Calculated properties

According to r²SCAN+rVV10, the reaction Ge-S + HCl → Ge-Cl + H-S of one molecule with one Ge-S bond in GeS2 (amorphous) (single reaction site picked for a low TS: breaking bond 2.35 Å, first shell of attacked Ge 2 S, first shell of leaving S 2 Ge, angle at leaving atom 83°) (remark: barely checked against measurements; a learned potential made the glass; probably about 0.2 eV too low, to judge by coupled cluster on molecules; next to no barrier is left with zero-point energy; the attacked bond doesn't fully break) has an E_act with respect to the molecule's most favorable state next to the bond of 0.05 eV.

At the RPBE//r²SCAN+rVV10 level, the reaction Cu(OiPr)* + Cl* → Cu vacancy + CuCl(OiPr)(g) at a top Cu atom (originally bonded to 4 Cl) on CuCl2(001) surface (periodic surface cell, 1.67 nm² in area) (remark: not checked against measurements; a lower magnetic state may exist; its electronic state is in doubt) shows an E_des of the etch product of 0.66 eV.

At the r2SCAN meta-GGA level, Be migration by the vacancy mechanism in OsAl in Pm-3m (on Os's site, paired with a vacancy of Os) (remark: not checked against measurements; an upper bound; activation energies built on it missed their lab check) shows a migration energy for three-dimensional diffusion of 2.93 eV and a highest saddle-point energy for solute jumps, relative to the most stable solute–vacancy pair of 2.57 eV.

At the rev-vdW-DF2 level, H2 on Ni/Si-terminated NiSi(111) with 6.9 preadsorbed Cl atoms/nm² (slab area 1.16 × 10⁻¹⁴ cm² per cell) shows a net charge of the adsorbed species by Bader analysis of -0.01 e, a Δφ on adsorption of 0.00 eV and a highest unscaled harmonic adsorbate frequency ω_max of 4274 cm⁻¹.

According to RPBE on r²SCAN geometries, Na substituting for Nb in amorphous NbN (mean across local environments, one per site) (remark: not checked against measurements; a learned potential made the glass) has a site-substitution energy against elemental bulk Na and Nb of 1.54 eV.

According to r2SCAN meta-GGA, P diffusion in bulk fcc Rh (remark: this method missed its lab check) has an energy penalty for substitutional occupancy by P relative to its most stable state there of 0.00 eV, a ΔE(P_Rh–V_Rh) vs. the lowest-energy P configuration there of 1.33 eV and an excess energy of interstitial or interstitialcy P over the most favorable P state there of 1.03 eV.

At the r2SCAN meta-GGA level, the substitutional-interstitial Ru-O pair (Ru on the Co site) in cobalt (Co) in No. 225 (108-site supercell, 3.07 Å separation, 3 shared host neighbours, O coordinated by 6 Co, parallel moments) shows a shortest oxygen-cobalt distance of 1.93 Å.

At the r²SCAN+rVV10 level, the etch step (*Si)2(*SiF)SiF → the surface without it + SiF2(g) (SiF2 leaving, with its neighbour's F; biaxially strained by -2%) on Si(100)-(2×1), with one F on each dimer atom (1.14 nm² cell) (remark: for the first to leave a perfect terrace; its k-points omit Γ, so the gap may be too wide) shows a calculated E_LUMO − E_HOMO of the reacted thin slab (surface states counted, any gas product removed) of 0.88 eV.

At the r²SCAN+rVV10 level, the band of the bend of OH bonded to Hf (mixed with the bend of OH bonded to Hf and Si; one mode per cell) at the reacting site after the step Hf-O-H* + Zr(NMe2)4 → Hf-O-Zr(NMe2)3* + HNMe2 (earlier: HfCl4 binds at O-H and loses Cl as HCl, then H2O replaces the grafted group's Cl with OH, releasing HCl (three times)) on α-cristobalite SiO2(101) with a single-silanol density of 4.9 nm⁻² (computational cell 1.6 nm² in area) (remark: such values missed their lab check in r2SCAN+rVV10; the product may have lower forms; less sure, as it couples to atoms that were held) shows a harmonic vibrational frequency of 567 cm⁻¹ and a harmonic wavenumber after deuteration (H → D) of 422 cm⁻¹.

At the rev-vdW-DF2 level, CH3CH2I(ads) → CH3CHI(ads) + H(ads) on Ru(0001) at an I precoverage of 4.9 nm⁻² (slab area 1.02 × 10⁻¹⁴ cm² per cell) (remark: not checked against measurements) shows a reaction energy at infinite separation of the adsorbed species of 0.37 eV.

According to r²SCAN ΔSCF, a vacancy–vacancy defect pair (V(Sb)–V(Ga)) in cubic gallium antimonide (charge 0, atom: Sb with 3 Ga at 2.63 to 2.65 Å, 2.3 Å from the defect) (remark: such values missed their lab check, which had only other elements; one k-point can split like atoms by about 0.3 eV) has a Sb 3d XPS chemical shift relative to the defect-free host of -0.61 eV, an initial-state Sb 3d binding-energy shift with respect to the pristine crystal of -0.60 eV and a screening contribution to the Sb 3d binding-energy shift with respect to the pristine crystal of -0.01 eV.

According to HSE06 (relaxed in HSE06), missing oxygen atom in amorphous In-Ta oxide with an In-to-Ta atomic ratio of 5:1 (E_F at the CBM, referenced to ½O2) (remark: a learned potential made the glass; not checked against measurements; single trapped electrons weren't searched, and may be lower in hybrids) has a SD of E_form over sites (charge state +2) of 0.81 eV.

At the HSE06 on r²SCAN geometries level, an O atom (bonded to 2 In and 2 Zn; 2.52 Å from the defect) at an O vacancy holding one H (charge -1; as H on metal; the missing O was bonded to 3 In and 1 Zn; nearest metals In at 1.9 Å, In at 2.1 Å, In at 2.6 Å, Zn at 2.7 Å and In at 2.9 Å) in amorphous In-Zn-O with In:Zn = 2:1 (remark: such values missed their lab check; a learned potential made the glass; it may ionize in a larger cell; metals trap two of the electrons, and in HSE06 such forms are almost never as stable as charge +1) shows a NQCC C_Q for ¹⁷O of 3.14 MHz.

According to DFT (PBEsol), a single Nb adatom on θ-TaN(0001), with a full layer of NH in the places of the next N (prior to any reaction with the substrate) (remark: the same calculation in r2SCAN+rVV10 missed its lab check; rests on an intact structure that is metastable against reacting with the surface; the program warned about an electronic state; an idealized termination) has an adsorption energy relative to the isolated gas-phase atom (positive = exothermic) of 5.90 eV.

According to r²SCAN on HSE06 geometries, Zn on Y's site in cubic Y2O3 in Ia-3 (charge +2, spin 3/2, on the Y site with 6 O at a mean 2.28 Å, about C3 symmetry, nucleus: Y with 6 O at 2.21 to 2.36 Å, 2.31 Å from the atom with the most spin, mean of 3 alike) (remark: a lower, rearranged state exists; the ground state is unsure) has a net spin within the atom's Voronoi cell of -0.009 electrons.

According to PBE0-D3(BJ) on r²SCAN+rVV10 geometries, the reaction Si-CH3 + H2S → Si-SH + CH4 of one molecule with one Si-CH3 bond in organosilicate glass (SiCOH) with one methyl group to each Si (modelled as Si22C22O33H66) (at one 1.84 Å bond picked as typical, with the attacked Si bonded to O at 1.62, O at 1.63, O at 1.63 and C at 1.84 Å, and the leaving C to 3 H and 1 Si at angles of 111°, 111° and 111° to the bond) (remark: not checked against measurements; the glass is a bond-switching model) has an initial-state energy (molecule next to the bond) referenced to the free gas and the bare glass of -0.27 eV.